Calculations on orthorhombic Cd2 F8 Sn1 Zn1 (Cmmm, orthorhombic) with hybrid DFT (HSE06) yield a theoretical E_gap of 3.85 eV.
Calculations on K2HBr (Pnma) with r2SCAN+rVV10 yield a potassium 3p occupation number per atom of 6.0, a centre of gravity of the occupied K 3p states with respect to the top of the valence band of -13.12 eV, a hydrogen 1s occupation number per atom of 1.6, a centre of gravity of the occupied H 1s states with respect to the top of the valence band of -0.31 eV, a bromine 4p occupation number per atom of 5.8 and a centre of gravity of the occupied Br 4p states with respect to the top of the valence band of -2.45 eV.
With r2SCAN+rVV10, we obtain for monoclinic Cr1 S4 U1 (P2/m, monoclinic) an electron effective mass m* (in-plane) of 4.5 m_e, a conduction-band density-of-states effective mass of 5.9 m_e, an electron effective density of states (Nc) at room temperature of 3.6e+20 per cm³, an E(next same-spin CB) − E(lowest CB) of 0.02 eV, a spin splitting between the conduction band edges of 0.57 eV and a mh* of 18 m_e.
Calculations on CuFeBr2Cl2 (C2) with r2SCAN+U+rVV10 yield a net magnetization of 0.00 μB per atom.